Calculated properties

With rev-vdW-DF2, we obtain for As substituting for S (site 3 of 4) in TaNb2ReS8 (Imm2) (1 in 16) a N(E) within ~0.4 eV of E_F of 0.427 states/eV per atom.